DFT results

When Sn$_{In}$ in ZB indium phosphide (q = +1, n$_{def}$ = 1 × 10²⁰ cm⁻³, no scattering by free carriers) is calculated with PBEsol (partly with r²SCAN force constants) + T-matrix and Boltzmann transport (remark: the same calculation in r2SCAN missed its lab check on dopants that give free carriers), the lattice thermal conductivity at 300 K (with only the defect's mass change) is 50.9 W/(m K).
We ran ωB97M-V/SMD//B3LYP-D4 with 12 explicit outer waters and a learned potential's vibrations on the aqueous conversion of [Cu(SO4)(H2O)5] (octahedral, doublet, ligand bound by 1 sulfuryl O) to [Cu(SO4)(H2O)4] (square pyramidal, doublet, ligand bound by 1 sulfuryl O) (balanced by liquid water; ligand, in any protonation state: sulfate) (remark: not checked against measurements; unsure by about 10 kJ/mol) and found that its standard Gibbs energy change at 25 °C is 8.0 kJ/mol.
We ran r2SCAN on an In atom (bonded to 5 O at 2.07 to 2.25 Å) in a-InGaZnO$_{4}$ (low density, 5.24 g/cc) (non-defective cell, melt-quench realization 6) (remark: such values missed their lab check, which had only other elements; a learned potential made the glass) and found that its quadrupole coupling C_Q of ¹¹⁵In is -298 MHz and its field-gradient asymmetry η is 0.59.
We ran HSE06 on r²SCAN geometries on an H atom (of a hydroxyl; nearest O at 0.993 and 1.76 Å; its O has In at 2.24 Å (which has 6 O), In at 2.39 Å (5 O), In at 2.44 Å (6 O)) at interstitial H (charge -1; as a hydroxyl; nearest metals In at 2.5 Å, In at 2.7 Å, Zn at 2.8 Å, Zn at 2.8 Å and In at 2.9 Å) in amorphous In-Ga-Zn oxide (In:Ga:Zn = 2:1:1) (remark: such values missed their lab check, which had only other elements; a learned potential made the glass; the structure isn't a minimum in HSE06; metals trap two of the electrons, and in HSE06 such forms are almost never as stable as charge +1; includes a lasting rearrangement of the glass) and found that its quadrupole coupling C_Q of ²H is 0.211 MHz and its field-gradient asymmetry η is 0.03.
We ran r2SCAN on defect complex of an oxygen vacancy and an added hydrogen atom near the a-HfO$_{2}$/a-In$_{2}$O$_{3}$ heterointerface (z = 2.0 Å into amorphous HfO$_{2}$, with z = 0 at interface 1) (remark: one site in one model; one charge is only metastable; the passivant doesn't stay bonded at the defect; the same calculation in HSE06 missed its lab check) and found that its transition level above valence band of amorphous In2O3 (+3/+1) is 2.18 eV.
When decohesion between adjacent (211) planes in NaCl (sodium chloride) (space group Fm-3m) (cleaved with a step, in-plane cell dimensions 7.92 × 9.69 Å) is calculated with r²SCAN+rVV10 on r²SCAN geometries (remark: not checked against measurements), the relaxed work of separation (both faces together, for the lowest structure found in r2SCAN) is 1.087 J/m².
We ran B2GP-PLYP-D3(BJ)//ωB97X-D3(BJ) on the gas-phase dissociation AlMe(OSiH3) → AlMe + SiH3O (remark: not checked against measurements) and found that its bond dissociation energy at 0 K is 4.37 eV.
When Pt3Tl2 (space group P63/mmc) (r2SCAN structure) is calculated with LAK + Boltzmann transport with a constant mean free path (remark: not checked against measurements), the transverse orbital magnetoresistance Δρ/ρ (averaged over three axes, with field times mean free path at 100 T nm) is 2.8 %, the transverse orbital magnetoresistance Δρ/ρ (averaged over three axes, with field times mean free path at 1000 T nm) is 91 %, the longitudinal orbital magnetoresistance Δρ/ρ (averaged over three axes, with field times mean free path at 100 T nm) is 0.65 % and the longitudinal orbital magnetoresistance Δρ/ρ (averaged over three axes, with field times mean free path at 1000 T nm) is 11 %.
We ran r²SCAN ΔSCF on a metal with a share of the trapped electrons at an O vacancy (charge 0) in amorphous indium-zinc oxide (1:1 In:Zn) (remark: not checked against measurements; a learned potential made the glass; some sites may ionize in a larger cell; some sites aren't minima in HSE06; some sites include a lasting rearrangement of the glass) and found that its core-level In 3d binding-energy shift (relative to its element's mean in the defect-free film, mean over 15 sites where that is In) is -0.15 eV, its core-level In 3d binding-energy shift (relative to its element's mean in the defect-free film, lowest of 15 sites where that is In) is -0.63 eV, its core-level In 3d binding-energy shift (relative to its element's mean in the defect-free film, highest of 15 sites where that is In) is 0.20 eV, its scatter (1σ) of the core-level In 3d binding-energy shift (over 15 sites where that is In) is 0.20 eV, its core-level In 3d binding-energy shift (relative to its element's mean in the defect-free film, mean over the 5 sites where it's bonded to 3 O) is -0.12 eV and its core-level In 3d binding-energy shift (relative to its element's mean in the defect-free film, mean over the 6 sites where it's bonded to 4 O) is -0.16 eV.
When the aqueous equilibrium [SiO(OH)3]⁻ + C6H5NO2 ⇌ [Si(C6H4NO2)(OH)4]⁻ (ligand, in any protonation state: picolinate) is calculated with ωB97M-V/SMD//B3LYP-D4 with no outer waters (remark: not checked against measurements, and ωB97M-V/SMD's mean absolute error on binding constants is 8.1 log units), the log10 of the equilibrium constant at 25 °C is -1.8 and the standard Gibbs energy of reaction at 25 °C is 10.5 kJ/mol.
When O adatom on clean α-Al$_{2}$O$_{3}$(0001) (coverage of 0.73 nm⁻²) is calculated with r²SCAN+rVV10 (remark: not checked against measurements), the adsorption energy (negative if bound) is -2.04 eV and the adsorption energy (against half a free O2 molecule) is 0.80 eV.
When the reaction CH2CO* → CHCO* + H* on Rh(111) is calculated with optB88-vdW//rev-vdW-DF2 (remark: not checked against measurements), the reaction energy (each species adsorbed separately) is -0.12 eV.
When Sr-Sn co-doped wurtzite GaN with 12.5% Sr and 12.5% Sn on the cation sites (σ = 0, monodomain, single SQS configuration, Ga$_{36}$Sr$_{6}$Sn$_{6}$N$_{48}$) is calculated with HSE06 (remark: the same calculation in r2SCAN+rVV10 missed its lab check), the piezoelectric constant d33 is 4.2 pm/V, the piezoelectric constant d31 is -2.0 pm/V, the piezoelectric constant d15 is -4.1 pm/V and the piezoelectric constant d33,f of a clamped film (along c) is 2.77 pm/V.
When the gas-phase reaction Ru(EtCp)(dmpd) + NH3 → Ru(EtCp)(NH2) + Hdmpd (dmpd: 2,4-dimethylpentadienyl) is calculated with ωB97M-V//PBE0-D3(BJ) (remark: not checked against measurements), the reaction enthalpy at 298 K is 212.1 kJ/mol, the Gibbs energy of reaction at 298 K and 1 bar is 188 kJ/mol, the Gibbs energy of reaction at 500 K and 1 bar is 172 kJ/mol and the Gibbs energy of reaction at 700 K and 1 bar is 157 kJ/mol.
We ran r2SCAN on a free-standing 3.11 nm thick (111) film of Ir (space group Fm-3m) (14 atomic layers, 300 K, current along [10-1], by projection on atomic spheres) and found that its share of the ballistic conductance carried by surface states (over 75% of their weight within 5 Å of the surface) is 2 %.
When Si$_{i}$ in 4H-silicon carbide (4H polytype, charge -1, spin 1/2, about C1 symmetry, nucleus: Si with 4 C at 1.83 to 1.90 Å, 2.76 Å from the atom with the most spin) is calculated with DD-PBE0 on HSE06 geometries (remark: this charge is never the stable one), the net spin on the atom (in its Voronoi cell) is 0.014 electrons.